Calculated properties

At the DFT-r2SCAN level, Pd4Sn3 in I4/mmm, tetragonal shows a plasma frequency of 5.65 eV, a rms Fermi velocity of 8.04 ×10⁵ m/s, a resistivity times mean free path of 13.7 ×10⁻¹⁶ Ω m², a lowest plasma frequency of 3.45 eV, a highest plasma frequency of 6.48 eV and a resistivity times mean free path along best axis of 10.8 ×10⁻¹⁶ Ω m².
At the DFT-r2SCAN level, BaPt3GeSi in Cmcm, orthorhombic shows an electrons per atom (filled shells, Ge 4p) of 3.0, a band centre from the Fermi level (filled shells, Ge 4p) of -3.77 eV, an electrons per atom (filled shells, Si 3p) of 2.9 and a band centre from the Fermi level (filled shells, Si 3p) of -4.38 eV.
According to DFT-r2SCAN, anatase-type ZrO2 in I4_1/amd, tetragonal has a formation energy of -3.69 eV/atom. Measurements on ZrO2 (monoclinic, P21/c) find a formation enthalpy of -1100.6 kJ/mol (298 K).
At the DFT-r2SCAN level, SrPdAl in P4/nmm, tetragonal shows an elastic constant (C11) of 70.6 GPa, an elastic constant (C12) of 29.6 GPa, an elastic constant (C13) of 31.5 GPa, an elastic constant (C33) of 30.6 GPa, an elastic constant (C44) of 24.3 GPa and an elastic constant (C66) of 7.8 GPa.